First-principles data

Compound & Space group & Case & Theory & Remark & Result \\
\hline
bare α-Al2O3(0001) & - & surface Al atom (bonded to 5 O; 1.5 Å below the adsorbate-free surface's top heavy atom; one of 2 alike) beside reacted WCl6 (split into Cl5OW (with O from the slab, on Al) and Cl (on Al)), coverage 0.73 per nm² & r2SCAN on r2SCAN+rVV10 geometries & other products may be lower & ground-state QTAIM charge of Al 2.50 e; q$_{Bader}$(Al) with the core hole (hole charge included) 2.95 e; full span of initial-state Al 2p3/2 XPS shifts within the set of like atoms (highest − lowest) 0.17 eV \\
zinc-blende AlAs & F-43m & Be on Al's site next to O on As's site, charge 0 & r2SCAN & - & mean Bader charge per atom for 3 Al atoms lying 2.8 Å from the defect center 2.09 e; mean Bader charge per atom for 3 As atoms lying 3.0 Å from the defect center -2.04 e; mean Bader charge per atom for 4 As atoms lying 4.0 Å from the defect center -1.96 e; mean Bader charge per atom for 3 As atoms lying 5.1 Å from the defect center -1.99 e; mean Bader charge per atom for 3 Al atoms lying 5.1 Å from the defect center 1.98 e \\
NbB2 & P6/mmm & Al on B's site & r2SCAN & - & Bader charge on Al 1.96 e; local magnetic moment on Al 0 μB; relaxation volume 10.6 Å³; shortest aluminum-boron distance 1.98 Å; shortest aluminum-niobium distance 2.54 Å \\